* calcite-type ScBO3 in R-3c, temperature: 600 K: DFT (r2SCAN) lattice thermal conductivity along the a axis within a single 100 nm grain 7.2 W/m-K, single-grain lattice thermal conductivity κl (b axis, 100 nm grain) 7.2 W/m-K, single-grain lattice thermal conductivity κl (c axis, 100 nm grain) 6.3 W/m-K
* AgGaO2 in Pna21: r2SCAN+SOC (remark: The undoped crystal's own electrons and holes change the coefficient by 10 μV/K or more up to 10¹⁹ per cm³ at 600 K and up to 10²⁰ at 900 K, and the second set's often at heavier doping and lower temperature too. Those values, of which some even have their sign reversed, hang on the gap, and on giving electrons and holes the same relaxation time. r2SCAN usually makes a gap too narrow. HSE06 gives these bands a gap of 1.78 eV; The holes are so heavy that they may hop rather than move in bands, which the calculation assumes) Seebeck coefficient α at 600 K without doping -458 uV/K, Seebeck coefficient α at 900 K without doping -305 uV/K
* Ti3La4O12 in R-3, temperature: 600 K: DFT (r2SCAN) median phonon MFP for thermal transport 10 nm, median group velocity of heat-carrying phonons 2.8 km s⁻¹, median lifetime of the phonons responsible for heat conduction 2.6 ps
* HgMgS2 in P3m1, temperature: 300 K: DFT (r2SCAN) frequency at which the normalised accumulated lattice thermal conductivity for 100 nm crystallites reaches 50% 109 cm^-1, frequency at which the normalised accumulated lattice thermal conductivity for 100 nm crystallites reaches 90% 160 cm^-1